Simulation summary

adsorbed SiHCl on Si/Ti-terminated Ti5Si3(0001) was studied in optB88-vdW//rev-vdW-DF2 (remark: the same calculation in rev-vdW-DF2 missed its lab check; the program warned about an electronic state), where its E_form (ref. SiH4(g), HCl(g), H2(g)) equals -2.58 eV.
Within transition-state theory on ωB97M(2)//PBE0-D3(BJ), the gas-phase reaction SnMe3(nBu) → SnHMe3 + C4H8 (C4H8: 1-butene) (remark: not checked against measurements) is found to have a decadic logarithm of k∞ in s⁻¹ at a temperature of 200 °C of -22.3, a decadic logarithm of k∞ in s⁻¹ at a temperature of 300 °C of -16.0 and a decadic logarithm of k∞ in s⁻¹ at a temperature of 400 °C of -11.6.
The reaction HfCp2Cl2 → Hf(C5H5)Cl2* + C5H5* (HfCp2Cl2 = dichlorobis(cyclopentadienyl)hafnium) on clean Cu(111) (surface cell area 0.88 nm²) was studied in RPBE//r2SCAN+rVV10 (remark: not checked against measurements), where its reaction energy to the adsorbed products, relative to the separated reactants equals 1.82 eV.
Within r2SCAN with HSE06 band edges, magnesium in an interstitial position in zincblende aluminum phosphide (remark: a lower state may be missing; a further charge may be stable) is found to have a highest stable charge q of 2 e and a minimum stable charge state of 0.00 e.
Within HSE06 (partly with r2SCAN force constants) + T-matrix and Boltzmann transport, Pt on C's site in 3C-SiC (space group F-43m) (charge +1, 1 unpaired electron, no free-carrier scattering, 1e20 defects/cm³) (remark: the same calculation in r2SCAN missed its lab check on dopants that give free carriers; leaves out scattering by the defect's spin or reorientation; from a small supercell, whose images affect the defect strongly) is found to have a mean phonon-defect scattering rate τ⁻¹ at 2 THz from the mass perturbation VM alone of 4.7 ns⁻¹, a mean phonon-defect scattering rate τ⁻¹ at 3 THz from the mass perturbation VM alone of 65 ns⁻¹, a mean phonon-defect scattering rate τ⁻¹ at 4 THz from the mass perturbation VM alone of 840 ns⁻¹, a mean phonon-defect scattering rate τ⁻¹ at 6 THz from the mass perturbation VM alone of 130 ns⁻¹, a mean phonon-defect scattering rate τ⁻¹ at 8 THz from the mass perturbation VM alone of 66 ns⁻¹ and a mean phonon-defect scattering rate τ⁻¹ at 12 THz from the mass perturbation VM alone of 78 ns⁻¹.
The recoil ejection of Cl from the surface of H/Si0.5Ge0.5(100)-(2×1) (1 H per dimer atom) + HCl (4.9 nm⁻²) (outermost Cl coordinated to 1 Si of the surface, kicked straight out along the normal, lateral cell area 1.22 nm², 0 K) was studied in r2SCAN molecular dynamics (remark: not checked against measurements), where its estimated outward translational kinetic energy of emitted Cl3Si far from the surface, given a recoil of 4.294 eV equals 0.13 eV, its estimated outward translational kinetic energy of emitted Cl3Si far from the surface, given a recoil of 6.156 eV equals 0.69 eV and its estimated outward translational kinetic energy of emitted Cl3Si far from the surface, given a recoil of 6.515 eV equals 0.72 eV.
a free pair of neutral gold and bismuth atoms (different orbitals for different spins, lowest state found) was studied in scalar-relativistic r2SCAN, where its Nα − Nβ at R = 1.8 Å equals 2, its Nα − Nβ at R = 2 Å equals 2, its Nα − Nβ at R = 2.2 Å equals 2 and its Nα − Nβ at R = 2.4 Å equals 2.
Within rev-vdW-DF2, NbCp adsorbed on Si-terminated NbSi2(10-12) is found to have a shortest interfacial Nb–Si bond, adsorbate Nb to surface Si of 2.57 angstrom, a shortest Nb-Nb bond length at the adsorbate/surface interface of 3.19 angstrom, a maximum Nb–C bond distance in the adsorbate of 2.44 angstrom and a maximum C-C bond length within the adsorbate of 1.43 angstrom.
Within DD-RSH-CAM, carbon in an interstitial position in ordered Hf0.5Zr0.5O2 (space group P-1, triclinic) (chemically ordered alloy) (remark: a lower state may be missing; this method missed its lab check) is found to have an ε(2+/4+) − Ev of 3.06 eV, an Ec − ε(2+/4+) of 3.46 eV, an ε(0/2+) − Ev of 4.39 eV and an Ec − ε(0/2+) of 2.13 eV.
Within RPBE//rev-vdW-DF2, CH2NH* → CH2* + NH* on Al/Ir-terminated IrAl(110) (remark: not checked against measurements) is found to have a ΔE of reaction with adsorbates at infinite separation of 0.17 eV.
Within r2SCAN on r2SCAN+rVV10 geometries, a C atom (in CH3Zn; bonded to 3 H and Zn) of reacted ZnMe2 (split into CH3Zn (on Ru) and CH3 (on Ru)) on clean Ru(0001) (adsorbate coverage of 0.99 per nm²) (remark: other products may be lower) is found to have a ground-state QTAIM charge of C of -0.37 e.
Al on Ga's site next to interstitial N in wurtzite GaN (space group P63mc) (charge -1, C1 symmetry, local vibrational mode: the 5th highest of 8, in a phonon gap) was studied in r²SCAN, where its squared amplitude of the normalized mass-weighted eigenvector on a Ga atom 1.81 Å from the defect N equals 0.03 and its fraction of the mode's kinetic energy on an N atom 1.93 Å from the defect's Al (smaller fraction of 2 such atoms) equals 0.03.